Computed values

S8SnWZr2 (P3m1) by rev-vdW-DF2 => electronic DOS in a window of about ±0.4 eV centered on the Fermi energy 0.216 states/eV per atom
MoReS4 (C2/m) by DFT-LDA => electronic DOS in a window of about ±0.4 eV centered on the Fermi energy 0.427 states/eV per atom
C7NbTa6 (R-3m), under 3 GPa pressure by revTPSS => electronic DOS in a window of about ±0.4 eV centered on the Fermi energy 0.312 states/eV per atom
Ti3VO8 (Cmmm), started as Cmmm (form 1) by DFT (PBEsol) (remark: doubtful) => electronic DOS in a window of about ±0.4 eV centered on the Fermi energy 0.289 states/eV per atom, spin polarization near the Fermi level 83.58 %
Al10Ba10BiIn (Pmm2) by r2SCAN meta-GGA => electronic DOS in a window of about ±0.4 eV centered on the Fermi energy 0.452 states/eV per atom
pyrochlore cadmium osmate, [111] axis strained by -3%, remaining dimensions unchanged by DFT (PBEsol) => electronic DOS in a window of about ±0.4 eV centered on the Fermi energy 0.556 states/eV per atom, total energy per atom referenced to zero strain 11.71 meV/atom, uniaxial stress (+ tensile, − compressive) -10.04 GPa
N7NbTi2Zr4 (R-3m), +0.5% (0001) biaxial strain by DFT (PBE) => electronic DOS in a window of about ±0.4 eV centered on the Fermi energy 0.402 states/eV per atom, total energy per atom referenced to zero strain 0.717 meV/atom, average of the two in-plane principal stresses (tension taken as positive) 2.046 GPa
Bi2Rh (P21/c) by DFT-LDA => electronic DOS in a window of about ±0.4 eV centered on the Fermi energy 0.374 states/eV per atom
GeNi3PdSi (Pmma), under 3 GPa pressure by r2SCAN meta-GGA => electronic DOS in a window of about ±0.4 eV centered on the Fermi energy 0.523 states/eV per atom
C5Nb3W3 (Cm) by DFT (PBE) => electronic DOS in a window of about ±0.4 eV centered on the Fermi energy 0.418 states/eV per atom
W2Re2Se7Te (P3m1) by PBE+D3(BJ) => electronic DOS in a window of about ±0.4 eV centered on the Fermi energy 0.479 states/eV per atom, spin polarization near the Fermi level 16.38 %, largest local spin magnetic moment μ_spin 0.353 μB
antiperovskite Mn3PdN (Pm-3m), spins ferromagnetic by r2SCAN meta-GGA => electronic DOS in a window of about ±0.4 eV centered on the Fermi energy 0.507 states/eV per atom, spin polarization near the Fermi level -46.34 %, largest local spin magnetic moment μ_spin 3.613 μB
ordered Ta0.75Nb0.25Ni2 (P3m1) by DFT (PBEsol) => electronic DOS in a window of about ±0.4 eV centered on the Fermi energy 1.262 states/eV per atom
ordered GeS1.4Se0.6 (P3m1) by PBE+D3(BJ) => electronic DOS in a window of about ±0.4 eV centered on the Fermi energy 0.159 states/eV per atom
AgAlCu2 (P3m1), under 5 GPa pressure by DFT (PBEsol) => electronic DOS in a window of about ±0.4 eV centered on the Fermi energy 0.256 states/eV per atom
ordered Sb2Se0.75Te0.25 (P3m1), -1.2% (0001) biaxial strain by SCAN (remark: doubtful) => electronic DOS in a window of about ±0.4 eV centered on the Fermi energy 0.413 states/eV per atom
Se3Te (Fmmm) by r2SCAN meta-GGA => electronic DOS in a window of about ±0.4 eV centered on the Fermi energy 0.478 states/eV per atom, energy relative to the ordered Cmmm structure 9.050 meV/atom
O8Ru3Ti (P2/m) by vdW-DF2 => electronic DOS in a window of about ±0.4 eV centered on the Fermi energy 0.570 states/eV per atom
Ca2SbVO6 (P21/c) by LAK => electronic DOS in a window of about ±0.4 eV centered on the Fermi energy 0.176 states/eV per atom, spin polarization near the Fermi level 70.77 %, largest local spin magnetic moment μ_spin 1.689 μB
nickel(II) oxide, ultrathin sheet by DFT-LDA => electronic DOS in a window of about ±0.4 eV centered on the Fermi energy 1.109 states/eV per atom, spin polarization near the Fermi level -38.28 %, largest local spin magnetic moment μ_spin 0.740 μB
HfNbSi8Ti2 (Amm2) by DFT-LDA => electronic DOS in a window of about ±0.4 eV centered on the Fermi energy 0.341 states/eV per atom
ordered Ta0.5Nb0.5C (Imm2) by DFT-LDA => electronic DOS in a window of about ±0.4 eV centered on the Fermi energy 0.742 states/eV per atom
MoS2Se2Ta (P3m1) by AM05 (remark: doubtful) => electronic DOS in a window of about ±0.4 eV centered on the Fermi energy 0.344 states/eV per atom
Se4TaV (P-6m2), FM by vdW-DF-cx => electronic DOS in a window of about ±0.4 eV centered on the Fermi energy 0.556 states/eV per atom, spin polarization near the Fermi level -9.26 %, largest local spin magnetic moment μ_spin 0.880 μB